First-principles data

amorphous In-Ga oxide (In:Ga = 2:1), O atom (neighbours In at 2.08 Å (which has 5 O), In at 2.09 Å (5 O), In at 2.24 Å (6 O); 2.63 Å from the defect) at an O vacancy (charge +2; the missing O was bonded to 2 In and 1 Ga; nearest metals Ga at 2.1 Å, In at 2.3 Å, In at 2.4 Å, In at 3.4 Å and In at 3.6 Å)
functional: LAK with a full core hole on r²SCAN geometries
remark: such values missed their lab check; a learned potential made the glass
O K-edge XANES onset shift (same atom, with defect minus without): -1.04 eV
O K-edge absorption centroid shift relative to the same atom without the defect: -0.38 eV

amorphous Ga2O3, O atom (of a hydroxyl; neighbours Ga at 1.88 Å (which has 4 O), Ga at 1.94 Å (5 O); H at 0.976 Å; 0.98 Å from the defect) at interstitial H (charge +1; as a hydroxyl; nearest metals Ga at 2.5 Å, Ga at 2.5 Å, Ga at 2.8 Å, Ga at 2.9 Å and Ga at 3.2 Å)
functional: r²SCAN with half a core hole
remark: such values missed their lab check; a learned potential made the glass; includes a lasting rearrangement of the glass
O K-edge XANES onset shift (same atom, with defect minus without): 1.30 eV
O K-edge absorption centroid shift relative to the same atom without the defect: 1.20 eV

amorphous gallium zinc oxide with an atomic Ga:Zn ratio of 1:5, O atom (of a hydroxyl; neighbours Zn at 1.98 Å (which has 4 O), Zn at 2.02 Å (4 O), Zn at 2.03 Å (4 O); H at 1.008 Å; 1.01 Å from the defect) at interstitial H (charge +1; as a hydroxyl; nearest metals Zn at 2.4 Å, Zn at 2.5 Å, Zn at 2.5 Å, Zn at 2.6 Å and Zn at 2.6 Å)
functional: LAK with a full core hole on r²SCAN geometries
remark: such values missed their lab check; a learned potential made the glass
O K-edge XANES onset shift (same atom, with defect minus without): 2.19 eV
O K-edge absorption centroid shift relative to the same atom without the defect: 1.03 eV

amorphous gallium zinc oxide with an atomic Ga:Zn ratio of 2:1, O atom (neighbours Ga at 1.91 Å (which has 3 O), Zn at 1.94 Å (4 O), Zn at 2.11 Å (4 O), Zn at 2.13 Å (4 O); 2.37 Å from the defect) at an O vacancy (charge 0; the missing O was bonded to 2 Ga and 1 Zn; nearest metals Ga at 1.4 Å, Ga at 1.5 Å, Zn at 2.1 Å, Zn at 3.1 Å and Ga at 3.1 Å)
functional: LAK with a full core hole on r²SCAN geometries
remark: such values missed their lab check; a learned potential made the glass
O K-edge XANES onset shift (same atom, with defect minus without): -0.40 eV
O K-edge absorption centroid shift relative to the same atom without the defect: -0.03 eV